| Crystal | Symmetry | System | Theory | Remark | Result |
|---|---|---|---|---|---|
| BiCl4Sb3Se4 | Cm, #8 | - | MACE-MPA-0+D3(BJ) (machine-learned potential) | - | highest Gamma-point phonon wavenumber of the calculated cell 208.7 1/cm; excess enthalpy over a mechanical mixture of P21/m SbSeCl and P21/m BiSeCl 0.989 meV per atom |
| AsCr3N | I4/mcm, #140 | - | HSE06 | - | total magnetic moment per atom 0.75 μ_B/atom |
| As2In4NSb | Cm, #8 | - | PBEsol | - | N(E) within ~0.4 eV of E_F 0.152 states/eV per atom |
| HfN2TiZr | Cm, #8 | - | PET-MAD-S 1.6 (machine-learned potential) | - | bulk modulus K 188 GPa |
| Co3FePd3 | Imm2, #44 | (100) surface, d_slab = 5.3 Å | r²SCAN | doubtful: it includes the strain energy of another functional's geometry | specific surface energy 1.94 J m-2 |
| Ir3RuSi2 | Pmc21, #26 | Au replacing Ir (Au_Ir) (next to 6 Ir, 2 Ru and 5 Si), sublattice concentration 1/12 | PBEsol | - | N(E) within ~0.4 eV of E_F 0.506 states/eV per atom |
| Rb2ZnGe | Cmcm | neutral Li interstitial, 32-atom cell | WC | doubtful: the moment doesn't fit the electron count, so bands are partly filled on this k-mesh | cell spin magnetic moment 0.586 Bohr magnetons; largest single-site spin moment (m_max) 0.061 Bohr magnetons |
| PdSe3Sn | C2/m, #12 | neutral Sn vacancy (V_Sn), simulation box of 30 atoms | HSE06 | doubtful | calculated widest DOS gap near the Fermi level E_F 0.516 eV; calculated electronic gap between occupied and empty levels 0.516 eV; cell spin magnetic moment 2 Bohr magnetons |
| CsHg2GaSe4 | I222 | (001) surface, 13.7 Å film | HSE06 | - | ionization potential (IP) 6.14 eV |
| Sc2Zn | Pnma | (100) surface, 12.3 Å film | HSE06 | - | workfunction 2.98 eV |
| PtSe2 | R-3m | sheet, 1 layer | rev-vdW-DF2 | - | ionization potential (IP) 5.85 eV |
| O5Sc2V | I-4, #82 | Ta replacing vanadium (Ta_V) (4-fold site), sublattice concentration 1/5 | HSE06 | - | calculated electronic gap between occupied and empty levels 0.500 eV; cell spin magnetic moment 5 Bohr magnetons; largest single-site spin moment (m_max) 1.021 Bohr magnetons |
| CTi2 | I41/amd, #141 | vanadium replacing Ti, sublattice concentration 1/16 | BEEF-vdW | - | N(E) within ~0.4 eV of E_F 0.608 states/eV per atom |
| Ni3Al | P63/mmc | neutral Ni vacancy, 24-atom cell | HSE06 | - | N(E) within ~0.4 eV of E_F 0.303 states/eV per atom; spin polarisation of the electronic states near the Fermi level -6.46 %; largest single-site spin moment (m_max) 0.682 Bohr magnetons |
| Ag4AlLa5 | P4/mmm, #123 | - | r²SCAN+SOC | - | N(E) within ~0.2 eV of E_F 0.828 states/eV per atom |
| Al3Au8 | R-3c, #167 | Pb replacing Al (Pb_Al) (site 3 of 3), sublattice concentration 1/12 | r²SCAN | - | N(E) within ~0.4 eV of E_F 0.206 states/eV per atom |
| ordered Mg0.25Zn0.75O | - | film, in (100) orientation,, ca. 11 Å thick, outermost zinc exchanged for tin | HSE12 | - | calculated band gap 2.60 eV |
| NbZrTi2As2 | Cmcm | - | r²SCAN | - | bulk modulus K 157 GPa |
| Sb3Te4 | Cmmm | - | r²SCAN | - | average volume per atom 33.8 A^3/atom |
| Cl3FK2V | Immm, #71 | (010) surface, d_slab = 4.9 Å | HSE12s | not the ground state | E_vac − E_CBM 1.40 eV |
| Ba2MgP2 | Ibam, #72 | O replacing P (O_P), sublattice concentration 1/12 | LDA | doubtful: it includes the strain energy of another functional's geometry | substitutional energy -2.10 eV |
| MnPt2Se6 | C2/m | sheet, 2 layers | HSEsol | - | calculated band gap 0.46 eV |
| SrIrSi | P4/nmm | (100) surface, 8.2 Å film | HSEsol | - | N(E) within ~0.2 eV of E_F 0.428 states/eV per atom |
| BaCaSb | P4/nmm | (100) surface, 12.3 Å film | r²SCAN | - | N(E) within ~0.2 eV of E_F 0.985 states/eV per atom |
| AgOPS3Zn | P1, #1 | - | PBEsol | - | bulk modulus K 37 GPa |
| AgGaOS | P21/c | - | HISS | - | calculated band gap 2.38 eV |
| MgPPd3 | P21/m, #11 | - | PET-MAD-S 1.6 (machine-learned potential) | - | lowest Γ-point phonon frequency excluding acoustic modes (imaginary reported as negative) 59.45 1/cm |
| Cu2MgSe2 | R-3m, #166 | (11-20) surface, d_slab = 7.8 Å | optB86b-vdW | - | ionization potential (IP) 5.12 eV |
| BaNiGa3 | I4mm | (100) surface, 11.0 Å film | r²SCAN+rVV10 | - | workfunction 3.40 eV |
| In4Ni2Sc3 | P-6, #174 | neutral Ni on the In site (Ni_In) (11-fold site), 27-atom supercell, referenced to the pure elements | r²SCAN | doubtful | energy of formation 0.40 eV |
| Ag2F2SeSr2Te | P4mm, #99 | - | PBEsol | - | calculated widest DOS gap near the Fermi level E_F 1.020 eV; calculated electronic gap between occupied and empty levels 1.020 eV |
| O2Pb | - | film, in (110) orientation,, ca. 9 Å thick, outermost oxygen exchanged for selenium | vdW-DF2 | - | ionization potential (IP) 6.61 eV |